{"compound": "polar orthorhombic (Pca21) Hf0.5Zr0.5O2 with Ga on 12.5% of the cation sites and Nb on 12.5% of the cation sites", "system": "stress-free, one quasi-random Hf12Zr12Ga4Nb4O64 cell, uniform polarization reversal through the tetragonal structure", "method": "PBEsol", "remark": "not checked against measurements; the tetragonal structure is distorted", "transition-state energy for polarization switching, relative to the initial polar state [meV per formula unit]": 16.0, "energy difference between the reversed and initial states at fixed dopant positions [meV per formula unit]": -9.7, "ferroelectric polarization Ps along c, half of the total reversal 2P_s [μC cm⁻²]": 35.8}
{"compound": "GaN with 50% cation-site Sc doping in the layered-hexagonal (h-BN-type) phase, layers held planar", "system": "Ga24Sc24N48 SQS supercell, one configuration, coherent with wurtzite (0001) at +3% biaxial strain", "method": "r2SCAN+rVV10", "remark": "not checked against measurements", "unit-cell edge length a [angstrom]": 3.484, "cell length c [angstrom]": 4.551}
{"compound": "amorphous SiO2 with 4.1 OH per nm²", "system": "reaction O-H* + HfCp2Me2 → O-Hf(C5H5)2Me* + CH4 (HfCp2Me2 = bis(cyclopentadienyl)dimethylhafnium), 1.45 nm² cell, gas at 10 Pa", "method": "transition-state theory on rev-vdW-DF2//r2SCAN+rVV10", "remark": "not checked against measurements; one patch of a glass that a learned potential made; the slab has a lower form", "Arrhenius activation energy for desorption of the gaseous product at 250 °C [eV]": 0.04, "log10 k in s⁻¹ for the product desorption step at 250 °C": 12.2}
{"compound": "GaN(10-10) surface without adsorbates", "system": "neutral Al atom on Ga's site, periodic surface cell, 1.32 nm²", "method": "r2SCAN+rVV10", "⟨d(Al–host)⟩ for the bonds of Al in the top atomic layer [angstrom]": 1.81, "mean Al–host bond distance with Al in the 2nd atomic layer [angstrom]": 1.88, "mean Al–host bond length d_avg at a site in the third atomic layer [angstrom]": 1.90, "mean length of the Al atom's bonds to the host (in the fourth atomic layer) [Å]": 1.89, "average Al–host bond length for Al in the sixth atomic layer [angstrom]": 1.89}
{"compound": "p(2×1)-O/Mo(110) (0.5 ML, threefold hollow)", "system": "intact adsorbed AlMe2(OiPr), at a coverage of 0.89/nm²", "method": "r2SCAN on r2SCAN+rVV10 geometries", "remark": "at best metastable, as a reacted form is lower", "work function Φ of the adsorbate/substrate system [eV]": 4.53}
{"compound": "one In atom on a free-standing 1H-MoSe2 monolayer with a top-bottom Se vacancy pair at the closest possible separation", "system": "saddle-point geometry for through-sheet diffusion", "method": "r2SCAN+rVV10", "remark": "the top is a crossing of two electronic states", "out-of-plane distance from the centre plane of the sheet [angstrom]": 1.68, "q_Bader(In) [e]": 0.35, "Hirshfeld atomic spin moment, In [Bohr magnetons]": 0.00, "M_tot [Bohr magnetons]": 1, "distance of closest approach between In and Mo atoms [angstrom]": 2.66, "energy required to deform the sheet [eV]": 3.36}
{"compound": "Si–N bond-breaking reaction between H2PO4⁻ and a cluster mimicking silicon nitride (Si(NH2)3-NH2) under aqueous conditions", "system": "associative pathway, 3 additional explicit waters, etchant concentration 1 mol/L", "method": "LC-ωPBE-D3(BJ)/SMD//B3LYP-D4", "remark": "this method missed its lab check; the change with temperature is unreliable; ωB97M-V's Si-N barriers are far below those from measured etch rates", "log10(k_Eyring/s⁻¹) per bond at 80 °C with 1 mol/L etchant": 7.5, "log10(k_Eyring/s⁻¹) per bond at 160 °C with 1 mol/L etchant": 6.7}
{"compound": "Al_Ga+F near the a-SiO2/a-InGaZnO4 interface (model 2)", "system": "2.3 Å into the a-InGaZnO4 from interface 1", "method": "TASK", "remark": "one site in one model; the glass itself may hold the carrier; includes a wider rearrangement of the stack; its depth differs with its charge; the same calculation in HSE06 missed its lab check", "+2/+1 CTL referenced to the VBM of amorphous InGaZnO4 [eV]": 0.21}
{"compound": "reaction Ir(EtCp)(CO)2* + H* → Ir(CO)2* + EtCpH* on Ir(111)", "system": "EtCpH: 1-ethylcyclopentadiene", "method": "r2SCAN+rVV10//rev-vdW-DF2", "remark": "the same calculation in rev-vdW-DF2 missed its lab check; the saddle is only one stage's, and another may be higher; DFT didn't follow the whole path", "activation energy relative to the separately adsorbed reactants [eV]": 1.54}
{"compound": "charge-compensated Ga-doped tetragonal ZrO2 (P42/nmc) with Ga on 6.25% of cation sites and vacancies on 1.56% of O sites", "system": "on a (111) polar-phase template at -1% epitaxial strain, in its own energetically favored orientation, one Zr30Ga2O63 quasirandom configuration", "method": "r²SCAN", "remark": "the same calculation in r2SCAN+rVV10 missed its lab check; functionals disagree widely", "mean static dielectric constant at fixed strain": 61.2, "clamped out-of-plane static dielectric constant, with the fourfold axis tilted about 55° from the normal": 85.3, "smallest principal component of the clamped static dielectric tensor": 18.9, "intermediate principal static κ at fixed strain": 47.8, "greatest principal value of the static relative permittivity tensor at zero strain change": 116.9}
{"compound": "gas-phase reaction WCl4(OH)2 → WCl4(OH) + OH", "method": "PBE0-D3(BJ)", "remark": "not checked against measurements", "bond-breaking enthalpy at 298 K [kJ/mol]": 283.8, "reaction entropy ΔSr (298 K, 1 bar) [J/(mol K)]": 172}
{"compound": "AlN", "space_group": "No. 186", "system": "wurtzite-type, shear along [1-100] on (0001) superimposed on a constant 8 GPa hydrostatic pressure, other stresses relaxed, stress and strain excluding the hydrostatic preload", "method": "r²SCAN", "remark": "not checked against measurements", "ideal shear strength (ISS) taken as the first peak in true stress [GPa]": 20.9, "critical engineering shear strain at the stress peak [%]": 28}